Simulation summary

formula; space group; method; result
Y3Sc2GaN6 (yttrium scandium gallium nitride); P3m1; r2SCAN; directionally averaged hole effective mass (harmonic mean) 0.583 m_e
K2CuIrH6 (potassium copper iridium hydride); P-3m1; r2SCAN; E_form -0.35 eV per atom